{"compound": "C14 YOs2", "system": "-4.5% biaxial strain in the (0001) plane, other dimensions held", "method": "LDA", "calculated band gap [eV]": 0.00, "expt.": "unstrained YOs2 (C14, P63/mmc): band gap = 0 eV (a metal, no gap)"}